Simulation summary

CaMg5P4 [P-3m1], +2.4% biaxial strain in the (0001) plane, other dimensions held | DFT (PBEsol) | theoretical band gap: 1.0 eV